rev-vdW-DF2 predicts that CH2CCH2 adsorbed on Ir(111) has a d_min(C–Ir), adsorbate C to surface Ir of 2.04 Å, a carbon–hydrogen bond length in the adsorbate of 1.10 Å and a length of the longest C-C bond within the adsorbed species of 1.46 Å.